DFT results

## an extra La atom in amorphous MgSiO3, mean over cells' lowest sites
PBEsol on r²SCAN geometries results
remark: not checked against measurements; a learned potential made the glass; charge or spin leaves the guest in some cells; inside a band
(+1/0) CTL above the VBM: 3.82 eV

## Ge(111) whose top-layer Ge atoms each carry one F, etch step (*Ge)GeF3 + Cl2(g) → *GeCl + GeClF3(g) (Cl2 breaking the last Ge-Ge back bond; once the site has reacted with 2 F2), lateral cell area of 1.25 nm²
RPBE//r²SCAN+rVV10 results
remark: not checked against measurements; an adsorbed atom starts beneath the surface
net reaction energy including product desorption, relative to the separated reactants: -2.57 eV

## amorphous Ga-Zn oxide (Ga:Zn = 1:5), O atom (bonded to 4 Zn at 1.93 to 1.96 Å), defect-free, quenched sample 6
LAK on r²SCAN geometries results
remark: such values missed their lab check; a learned potential made the glass; the sign means little, as η is near 1
nuclear quadrupole coupling constant C_Q of ¹⁷O: 1.21 MHz

## monoclinic HfO$_2$, Nb–C complex (NbHf–CO), charge 0, spin 1/2, on the O site with 4 Hf at a mean 2.20 Å, about C1 symmetry, nucleus: Nb with 6 O at 1.95 to 2.30 Å and 1 C at 2.00 Å, part of the defect, 2.0 Å from the atom with the most spin
HSE06 results
remark: this charge is never the stable one
spin density integrated over the atom's Voronoi cell: -0.014 electrons
l = 0 projected spin population in the atom's PAW sphere: -0.001 electrons
PAW-sphere p spin population of the atom: -0.001 electrons
atomic d spin population ρ$_d$ (PAW sphere): -0.019 electrons

## HF$_2$⁻/NH$_4$⁺ etching of the Ge-H bond of the GeH$_2$(SiH$_3$)-H cluster (model for SiGe) in water, direct mechanism with no adduct intermediate, 3 additional explicit waters, preformed etchant complex at 1 mol/L
ωB97M-V/SMD//B3LYP-D4 results
remark: this method missed its lab check; ωB97M-V's barriers for Ge and SiGe are far above those from measured etch rates
Gibbs free energy barrier at 25 °C (largest rise from the reactants or any preceding minimum): 131.4 kJ/mol
base-10 logarithm of the per-bond Eyring rate in s⁻¹ at 25 °C and a pre-associated etchant concentration of 1 mol L⁻¹: -10.2

## SiH3Cl adsorbed on Co/Si-terminated CoSi(100) precovered with 3.4 CH2CHCH2 per nm², 1.17 nm² cell
rev-vdW-DF2 results
remark: the layer rearranges into a higher form than its reference, and a lower one may exist; it may split as it lands
smallest bond length between Si of the adsorbate and Co of the surface: 2.24 Å
shortest silicon-silicon bond from adsorbate to surface: 2.73 Å
smallest bond length between H of the adsorbate and Co of the surface: 1.53 Å
smallest bond length between Cl of the adsorbate and Co of the surface: 2.38 Å
longest Si-H bond length in the adsorbate: 1.79 Å
Si–Cl bond distance in the adsorbate: 2.35 Å

## Si(100)-(2×1), with one Cl on each dimer atom, etch step (*Si)2(*SiCl)SiCl → the surface without it + SiCl2(g) (SiCl2 leaving, with its neighbour's Cl; doped with As; As in place of a subsurface Si, two bonds from the site), 1.18 nm² cell
rev-vdW-DF2//r²SCAN+rVV10 results
remark: r2SCAN+rVV10 missed its lab check on desorption; a state is metallic, and so sensitive to the k-mesh; for the first to leave a perfect terrace; for very heavy doping, and the dopant's effect is uncertain by about 0.1 eV
reaction energy E$_{rxn}$ with the separated products as the final state: 4.32 eV

## bare α-Al2O3(0001), surface Al atom (bonded to 5 O; 0.7 Å below the adsorbate-free surface's top heavy atom) beside reacted SiCl2 (split into Si (on O) and 2 × Cl (on Al)), coverage 0.73 per nm²
r²SCAN+rVV10 results
remark: other products may be lower
d$_{min}$(Al–O): 1.71 Å
longest Al–O bond length: 2.11 Å

## luzonite Ga$_{0.75}$Al$_{0.25}$As, interstitial Cu atom (Cu$_{\mathrm{i}}$), chemically ordered alloy
HSE06 results
remark: a lower state may be missing; the guest may have taken a host atom's site; less sure for a partly filled d or f shell; a charge may not be stable; this method missed its lab check
(+1/−1) CTL above the VBM: 1.58 eV
(+1/−1) CTL below the CBM: 0.09 eV

## rutile-type SnO$_2$(110) with an adsorbed coverage of 6.2 H per nm² on the initially bare surface, lateral cell area of 1.29 nm²
r²SCAN+rVV10 results
remark: a rebuilt layer, which a real surface needn't reach; electrons probably enter the slab's conduction band, so it's sensitive to the cell and method; sensitive to the slab's thickness
number of severed backbonds in the slab cell: 7

## vanadium nitride (VN) in No. 187, K diffusion via vacancies, on the V sublattice, in a pair with one V vacancy
PBEsol on r²SCAN geometries results
remark: not checked against measurements; a structure wasn't relaxed in its final electronic state; activation energies built on it missed their lab check
migration barrier within the (001) plane: 3.06 eV
upper bound on the 3D migration barrier: 3.15 eV
energy of the highest solute–vacancy exchange transition state above the lowest-energy solute–vacancy pair: 0.46 eV

## nitrided 4H-SiC/SiO$_2$ stack with (0001) and (000-1) interfaces, O atom (bonded to 2 Si at 1.59 to 1.61 Å with an angle of 138°; 4.2 Å from the defect's centre; 3.0 Å into the amorphous SiO2 from the interface at the Si face (0001) of 4H-SiC) at interstitial H (charge +1; 1.4 Å into the amorphous SiO2 from the interface at the Si face (0001) of 4H-SiC) in a stack
HSE06 ΔSCF results
remark: atoms' shifts narrowly missed their lab check; one small model of the interface
XPS binding-energy shift of O 1s from the same atom's defect-free value: 0.41 eV

## extra carbon atom in an interstitial position near the Al$_2$O$_3$/SiC(0001) boundary (4H polytype), 4.0 Å into the amorphous Al2O3 from interface 2, the C face, (000-1), of 4H-SiC against Al2O3, bonded to 1 Al + 2 O at charge +2, bonded to 5 Al at charge -4, Fermi level at the VBM of 4H-SiC, against graphite
HSE06 results
remark: one site in one model; includes a wider rearrangement of the stack; the defect moves or rebonds away from this site; its depth differs with its charge; not checked against measurements
E$_{form}$(q = -4): 13.23 eV

## reaction CoCp2(g) → Co(s) + 5/3 C6H6(g)
rev-vdW-DF2 results
remark: this method missed its lab check, putting depositions too far uphill
ΔE$_{el}$ for the reaction: -1.77 eV
thermodynamic driving force as ΔG of reaction at 200 °C, each gas at 1 bar: -2.04 eV
thermodynamic driving force as ΔG of reaction at 300 °C, each gas at 1 bar: -2.10 eV
thermodynamic driving force as ΔG of reaction at 400 °C, each gas at 1 bar: -2.16 eV

## gallium zinc oxide (amorphous, 1 Ga per 1 Zn), Ga atom (bonded to 4 O at 1.83 to 1.92 Å) (the lower in coupling of 2 such), sample 5, generated by quenching, no defect introduced
r²SCAN with semicore states results
remark: such values missed their lab check; a learned potential made the glass
⁷¹Ga C_Q: 14.4 MHz

## the aqueous equilibrium [Co(C6H6O7)(H2O)3]⁺ ⇌ [Co(C6H5O7)(H2O)3] + H⁺, ligand, in any protonation state: citrate
r²SCAN-D4/SMD//B3LYP-D4 with 12 explicit outer waters results
remark: the same calculation in ωB97M-V/SMD missed its lab check; the method's mean absolute error on like measurements is 2.6 log units; a species may have a lower form
pKa value at 25 °C: -1.9